DFT results

| compound | symmetry | case | functional | remark | result | lab value |
|---|---|---|---|---|---|---|
| Ga2SeTe2 | No. 44 | +1.5% [100] uniaxial strain | GLLB-SC | - | direction-averaged hole mass mh (harmonic mean) 0.445 m_0 | - |
| Kr | Fm-3m | at 1.5 GPa | rVV10 | doubtful | direction-averaged hole mass mh (harmonic mean) 1.248 m_0 | - |
| vacancy-ordered double perovskite cesium tellurium bromide | No. 225 | +1.5% [001] uniaxial strain | DFT-HSE06 | doubtful | direction-averaged hole mass mh (harmonic mean) 1.776 m_0 | - |
| Al2Se3 | Pna21 | -0.8% uniaxial strain along [100] | DFT-r2SCAN | - | direction-averaged hole mass mh (harmonic mean) 0.404 m_0; energy difference ΔE with respect to the unstrained lattice 0.441 meV per atom; applied uniaxial stress (σ > 0 for tension) -0.734 GPa | - |
| BaCaMnO4 | No. 107 | +1.5% [001] uniaxial strain | DFT-PBEsol | doubtful | direction-averaged hole mass mh (harmonic mean) 1.701 m_0 | - |
| S8O | Pca21 | at 2 GPa | r2SCAN+D3(BJ) | - | direction-averaged hole mass mh (harmonic mean) 1.520 m_0 | - |
| Al2SSe2 | I41md | -2.4% uniaxial strain along [110] | DFT-PBEsol | - | direction-averaged hole mass mh (harmonic mean) 0.549 m_0; energy difference ΔE with respect to the unstrained lattice 0.358 meV per atom; applied uniaxial stress (σ > 0 for tension) -0.169 GPa | - |
| ScInAlN3 | P3m1 | +2.4% uniaxial strain along [0001], other dimensions held | LAK | - | direction-averaged hole mass mh (harmonic mean) 0.606 m_0 | - |
| antimony selenoiodide | No. 186 | - | DFT (LDA) | - | direction-averaged hole mass mh (harmonic mean) 1.035 m_0 | - |
| KMg4PAs2 | P4/mmm | - | DFT-PBEsol | - | direction-averaged hole mass mh (harmonic mean) 0.585 m_0 | - |
| C4H8N2O2Se | No. 2 | under 3 GPa pressure | rVV10 | - | direction-averaged hole mass mh (harmonic mean) 2.614 m_0 | - |
| Ti2SiGeO8 | I-4m2 | on the lattice of Zr2SiGeO8 | TPSS | - | direction-averaged hole mass mh (harmonic mean) 2.669 m_0; median photon energy of the optical transitions 4.746 eV | - |
| delafossite CuScO2 | R-3m | - | mTASK | doubtful | direction-averaged hole mass mh (harmonic mean) 1.046 m_0 | - |
| nickel oxide | No. 166 | +1.5% [1-100] uniaxial strain | PBEsol+SOC | doubtful | direction-averaged hole mass mh (harmonic mean) 0.867 m_0 | unstrained NiO (rocksalt, Fm-3m): hole mass 6 m_e |
| boron nitride | No. 160 | - | MVS | - | direction-averaged hole mass mh (harmonic mean) 0.659 m_0 | - |
| Pb2MgZnSe4 | Pm | - | DFT-PBEsol | - | direction-averaged hole mass mh (harmonic mean) 0.589 m_0 | - |
| K2CdGeSe4 | No. 82 | - | PBEsol+D3 | doubtful: it relaxed to a cell whose proportions differ from the given one's by over 8% | direction-averaged hole mass mh (harmonic mean) 0.534 m_0 | - |
| BaSrInVO6 | No. 216 | - | TM | doubtful | direction-averaged hole mass mh (harmonic mean) 1.261 m_0 | - |
| Cd2TiO4 | No. 95 | - | DFT-PBEsol | doubtful | direction-averaged hole mass mh (harmonic mean) 1.280 m_0 | - |
| iodine pentafluoride | No. 36 | - | rev-vdW-DF2 | doubtful: two programs disagree under rev-vdW-DF2 | direction-averaged hole mass mh (harmonic mean) 1.600 m_0 | - |
| Br3F | No. 36 | - | rev-vdW-DF2 | - | direction-averaged hole mass mh (harmonic mean) 2.224 m_0 | - |
| RbCaCl3 | P4/mbm | on the lattice of RbSrCl3 | vdW-DF-cx | doubtful | direction-averaged hole mass mh (harmonic mean) 2.190 m_0 | - |
| brookite TiO2 | Pbca | - | GFN1-xTB (tight binding) | - | direction-averaged hole mass mh (harmonic mean) 3.009 m_0 | TiO2 (anatase, I41/amd): hole mass 0.8 m_e (298 K) |
| Y3NbO7 | No. 63 | (001)-plane biaxial strain: +0.8% | DFT-r2SCAN | - | direction-averaged hole mass mh (harmonic mean) 2.013 m_0; energy difference ΔE with respect to the unstrained lattice 1.491 meV per atom; mean biaxial stress (tension positive) 2.254 GPa | - |
| tetragonal perovskite strontium hafnate | - | - | DFT-r2SCAN | doubtful | direction-averaged hole mass mh (harmonic mean) 2.140 m_0 | - |
| 21H-silicon carbide | No. 156 | under biaxial strain of +2% in the (0001) plane, other dimensions fixed | DFT-r2SCAN | - | direction-averaged hole mass mh (harmonic mean) 0.548 m_0; energy difference ΔE with respect to the unstrained lattice 15.55 meV per atom; mean biaxial stress (tension positive) 11.54 GPa | unstrained SiC (4H, P63mc): hole mass 1 m_e (density-of-states) |
| anti-Ruddlesden–Popper Ca4As2O | I4/mmm | +1.5% biaxial strain in the (100) plane, other dimensions held | vdW-DF-cx | - | direction-averaged hole mass mh (harmonic mean) 0.314 m_0 | - |
| Ba2Al2O5 | No. 123 | under 5 GPa pressure | DFT-r2SCAN | doubtful | direction-averaged hole mass mh (harmonic mean) 1.021 m_0 | - |
| NaCdInCl6 | No. 149 | - | DFT-HSE06 | doubtful | direction-averaged hole mass mh (harmonic mean) 2.720 m_0 | - |
| PbNb6O16 | No. 38 | - | DFT-HSE06 | doubtful | direction-averaged hole mass mh (harmonic mean) 1.796 m_0 | - |
| chalcopyrite silver gallium selenide | - | under +1.5% shear between [110] and [001] | DFT-PBEsol | doubtful: the gap is so narrow that the bands may be inverted | direction-averaged hole mass mh (harmonic mean) 0.085 m_0 | - |
| CsAgS3 | No. 15 | (001)-plane biaxial strain: +1% | DFT-r2SCAN | doubtful | direction-averaged hole mass mh (harmonic mean) 2.007 m_0 | - |